Simulation summary

Q: What does DFT (r2SCAN) give for LaB₆ (Pm3̄m) (external pressure of 2.5 GPa)?
A: The electronic density of states near the Fermi level (within about 0.2 eV) is 0.122 states/eV per atom.

Q: What does DFT (PBEsol) give for Hf₂ZrC₂N (P3̄m1) (cell parameters taken from Hf₂TaC₂N)?
A: The electronic density of states near the Fermi level (within about 0.2 eV) is 0.163 states/eV per atom, the Drude ħω_p (rms average over x, y and z) is 5.500 eV, the ħω_p,ab is 5.942 eV, the ωp ∥ c is 4.490 eV, the orientation-averaged ρλ product is 14.87 10⁻¹⁶ Ω m² and the ab-plane ρ × λ is 12.77 10⁻¹⁶ Ω m².

Q: What does DFT-LDA give for NaTiSe₂ (R3̄m)?
A: The electronic density of states near the Fermi level (within about 0.2 eV) is 0.658 states/eV per atom, the average Fermi velocity is 2.944 10⁵ m/s and the largest atomic spin magnetic moment is 0.000 μ_B.

Q: What does DFT (PBEsol) give for Ti₂TaRu₃ (P4/mmm) (remark: doubtful)?
A: The electronic density of states near the Fermi level (within about 0.2 eV) is 0.528 states/eV per atom.

Q: What does DFT (PBE) give for hcp Sc (external pressure of 6 GPa)?
A: The electronic density of states near the Fermi level (within about 0.2 eV) is 1.742 states/eV per atom and the average Fermi velocity is 2.727 10⁵ m/s.

Q: What does WC give for γ-MgAgSb?
A: The electronic density of states near the Fermi level (within about 0.2 eV) is 0.160 states/eV per atom and the average Fermi velocity is 7.148 10⁵ m/s.

Q: What does DFT (r2SCAN) give for TiAgGa₂ (P3m1) (cell parameters taken from TiAgAl₂)?
A: The electronic density of states near the Fermi level (within about 0.2 eV) is 0.825 states/eV per atom, the average Fermi velocity is 2.575 10⁵ m/s, the Drude ħω_p (rms average over x, y and z) is 3.788 eV, the ħω_p,ab is 4.154 eV, the ωp ∥ c is 2.922 eV and the orientation-averaged ρλ product is 11.65 10⁻¹⁶ Ω m².

Task: estimate the WC result for hcp Cd.
Answer: electronic density of states near the Fermi level (within about 0.2 eV) 0.234 states/eV per atom and average Fermi velocity 13.35 10⁵ m/s

Q: What does DFT (r2SCAN) give for PtAl (R3̄m)?
A: The electronic density of states near the Fermi level (within about 0.2 eV) is 0.248 states/eV per atom, the average Fermi velocity is 10.49 10⁵ m/s, the Drude ħω_p (rms average over x, y and z) is 7.257 eV, the ħω_p,ab is 6.198 eV, the ωp ∥ c is 9.008 eV and the orientation-averaged ρλ product is 10.63 10⁻¹⁶ Ω m².

Q: What does DFT-LDA give for breithauptite (NiSb) (P6₃/mmc) (under uniaxial strain of +1.5% in the [0001] direction)?
A: The electronic density of states near the Fermi level (within about 0.2 eV) is 0.456 states/eV per atom, the average Fermi velocity is 6.620 10⁵ m/s, the strain energy is 1.515 meV atom⁻¹ and the uniaxial stress σ (positive in tension) is 2.320 GPa.

Task: estimate the DFT-LDA result for hcp Y (P63/mmc).
Answer: electronic density of states near the Fermi level (within about 0.2 eV) 1.960 states/eV per atom and average Fermi velocity 2.560 10⁵ m/s

Q: What does DFT (r2SCAN) give for YMgGe (P6₃/mmc) (cell parameters taken from YAuGe)?
A: The electronic density of states near the Fermi level (within about 0.2 eV) is 0.487 states/eV per atom.

Task: estimate the revPBE result for WSiC2 (P-4m2).
Answer: electronic density of states near the Fermi level (within about 0.2 eV) 0.471 states/eV per atom

Task: estimate the DFT (PBE) result for hcp Zn (P63/mmc).
Answer: electronic density of states near the Fermi level (within about 0.2 eV) 0.195 states/eV per atom and average Fermi velocity 14.63 10⁵ m/s

Q: What does DFT (r2SCAN) give for LaAg₃B₂ (P6/mmm) (cell parameters taken from LaRh₃B₂)?
A: The electronic density of states near the Fermi level (within about 0.2 eV) is 0.452 states/eV per atom.

Task: estimate the DFT (PBEsol) result for Ag₂Cd (R3̄m) (cell parameters taken from Ag₂In).
Answer: electronic density of states near the Fermi level (within about 0.2 eV) 0.285 states/eV per atom, Drude ħω_p (rms average over x, y and z) 8.154 eV, ħω_p,ab 7.850 eV, ωp ∥ c 8.729 eV, orientation-averaged ρλ product 10.10 10⁻¹⁶ Ω m² and ab-plane ρ × λ 10.59 10⁻¹⁶ Ω m²